First-principles data

1. (101)-oriented alpha-cristobalite SiO2 with 4.9 Q3 Si-OH surface sites per nm², band of the Hf-O stretch of O bonded to Hf and Si (mixed with the Si-O stretch of O bonded to Hf and Si; one mode per cell) at the reacting site after the step Hf-O-H* + SiMe3(NMe2) → Hf-O-SiMe3* + HNMe2 (earlier: HfCl4 binds at O-H and loses Cl as HCl, then H2O replaces the grafted group's Cl with OH, releasing HCl (three times)), 1.6 nm² cell: r2SCAN+rVV10 (remark: not checked against measurements; the product may have lower forms) IR intensity per cell with the field normal to the surface 20 km/mol